crystal, system, method, remark, excess energy of the relaxed damaged cell over the undamaged cell following a recoil of 88.7 eV [eV]
BN, "primary knock-on nitrogen atom, hexagonal BN structure, bonded to 3 B, 192-atom cell at 0 K, at r2SCAN+rVV10's lattice, kicked about 3° off [-1010], 3° from pointing at a bonded neighbour, on a line that passes 0.1 Å from the B atom 1.4 Å ahead", r²SCAN molecular dynamics, not checked against measurements, 10.98